DFT results

| crystal | space group | system | functional | remark | specific surface energy [J/m²] |
|---|---|---|---|---|---|
| orthorhombic In₂Ga₃AsSb₄ (100) surface | Imm2 | d_slab = 6.6 Å | WC | doubtful: it includes the strain energy of another functional's geometry | 0.54 |
| rhombohedral Ti₇Sn₄ (10-11) surface | R-3m | d_slab = 4.8 Å | HSE06 hybrid DFT | doubtful: it includes the strain energy of another functional's geometry | 1.60 |
| tetragonal LaCr₂P₂ (101) surface | I4/mmm | d_slab = 3.6 Å | DFT (PBEsol) | - | 1.74 |
| tetragonal LaNiGe₃ (100) surface | I4mm | d_slab = 6.6 Å | DFT (PBEsol) | - | 1.01 |
| PbHg4Se5 | Imm2 | (100) surface, 6.6 Å film | PET-MAD-S 1.6 (machine-learned potential) | - | 0.21 |
| cubic FeCoAl₂ (110) surface | Fm-3m | d_slab = 8.0 Å | DFT (PBEsol) | - | 2.53 |
| rhombohedral SrAu₆Si (10-10) surface | R-3m | d_slab = 5.8 Å | vdW-DF2 | doubtful: it includes the strain energy of another functional's geometry | 0.58 |
| tetragonal YCo₂Ga₂ (100) surface | I4/mmm | d_slab = 8.0 Å | HSEsol | doubtful: it includes the strain energy of another functional's geometry | 2.18 |